Computed values

According to Stillinger-Weber (force field), ordered HgSe₀.₂₅Te₀.₇₅ (P3m1) has a volume of 32 Å³/atom.
At the DFT-PBEsol level, Lu₃InC (Pm3̄m) shows a volume of 21 Å³/atom.